First-principles data

* SrRa2SeS2 (C2/c): DFT-PBEsol V/N 33.2 Å^3/atom
* Li3AgSn2O6 (P21): CAM-B3LYP computed lowest direct band-gap energy E_dir 4.910 eV
* ordered Mg0.2Hg0.4Zn0.4Se (Imm2): MVS harmonic average of the effective mass of holes over crystal directions 0.429 m₀
* Pt3TeSSe4 (P3m1), (0001) biaxial strain, ε = +2%: MS0 density of states N(E) averaged over approximately EF ± 0.2 eV 0.288 states/eV per atom
* Hg2AtBr3 (Cm): r2SCAN+D3(BJ) V/N 35.1 Å^3/atom
* ordered Zr0.5Ti0.5O2Br2 (C2): PBEsol+DMFT largest screened d-shell local moment in the paramagnetic phase 0.000 μB, largest unscreened (instantaneous) d-shell local moment 1.265 μB
* SnZnBeSiAs4 (I-4): DFT-PBEsol (remark: doubtful) relative permittivity εr (electronic contribution, averaged over directions) 13.41, static refractive index n(0) averaged over directions 3.662
* GaHf2Sb3 (P-4m2), under 3 GPa: PET-MAD-S 1.6 (machine-learned potential) (remark: without LO-TO splitting) top zone-centre optical mode 196 cm⁻¹
* AlZnRhIr (F-43m), (110) biaxial strain, ε = -0.8%: DFT-HSE06 (remark: without LO-TO splitting) top zone-centre optical mode 326 cm⁻¹
* AlZr2C MAX phase: DFT-HSE06 V/N 17.2 Å^3/atom
* SiTe2 (Ibam), +1.5% biaxial strain in the (001) plane, other dimensions held: rVV10 (remark: without LO-TO splitting) top zone-centre optical mode 381 cm⁻¹
* GaIrHfMg (F-43m): DFT-HSE06 computed lowest direct band-gap energy E_dir 1.786 eV, harmonic average of the effective mass of holes over crystal directions 0.513 m₀, shear modulus (VRH average) 60.64 GPa, aggregate Young's modulus Y (VRH) 161.6 GPa, elastic stiffness constant C11 190.2 GPa, elastic stiffness constant C12 145.7 GPa
* Al2BaH2 (P-3m1), at the lattice parameters of BaGa2H2: HSEsol density of states N(E) averaged over approximately EF ± 0.2 eV 0.050 states/eV per atom
* Ti2VSiC4 (P3m1): DFT-HSE06 V/N 11.8 Å^3/atom
* Zn5CdSe6 (R3m): r2SCAN+rVV10 ΔEf -0.79 eV/atom
* SnPtZn (F-43m), at the lattice parameters of MgPtSn: DFT-r2SCAN room-temperature resistivity 10.0 μΩ cm
* CoPSe (P2_13): DFT (LDA) (remark: without LO-TO splitting) top zone-centre optical mode 398 cm⁻¹
* GaTi2S (R3m): BEEF-vdW ΔEf -0.81 eV/atom
* CaHgC4N4S4 (I-4): DD-r2SCANH computed bandgap 4.61 eV
* GaCuMg (P-62m), at the lattice parameters of MgCuAl: DFT-r2SCAN average distance from each atom to its closest neighbor 2.580 angstrom, average distance from the Ga site to its 12 nearest neighbors 2.823 angstrom
* In4NAs3 (P3m1), under 1.5 GPa: HISS computed bandgap 0.00 eV
* BaHfIrAl (F-43m): B3PW91 computed bandgap 0.84 eV
* TaBaO3 (Cmmm), at the lattice parameters of SrTaO3: DFT-HSE06 computed bandgap 0.00 eV
* HgSb2Se2Cl2 (C2/m), +1.6% biaxial strain in the (001) plane: DFT-r2SCAN (remark: doubtful) relative permittivity εr (electronic contribution, averaged over directions) 7.841, static refractive index n(0) averaged over directions 2.800
* Ti2Cu3Ag (P-6m2): RPA@r2SCAN ΔH_mix relative to TiCu2 (P6/mmm) and TiAg2 (P6/mmm) 9.490 meV/atom
* Zn6S2Te3Se (P1): DFT-PBEsol V/N 23.8 Å^3/atom
* Ni2CoFe6Si3 (Imm2): HSE12 density of states N(E) averaged over approximately EF ± 0.4 eV 0.251 states/eV per atom, spin polarisation in the vicinity of the Fermi level -1.48 %, largest single-site spin moment (m_max) 3.214 μB
* AlIn4N3Sb2 (Imm2): HISS V/N 20.6 Å^3/atom
* Ba2PbSrO4 (P4/mmm): DFT-r2SCAN computed bandgap 2.08 eV
* NaLi4NBr2 (R-3m): DFT-PBEsol electron band mass 0.31 m₀
* ThSrCl6 (R-3), [11-20]–[0001] shear strain: +2.25%: DFT-r2SCAN average distance from each atom to its closest neighbor 2.721 angstrom, minimum first-shell distance around Cl 2.694 angstrom, longest center-to-vertex distance in the Cl coordination polyhedron 2.924 angstrom
* Ge2Sn (P4/nmm): DFT (LDA) ΔEf 0.22 eV/atom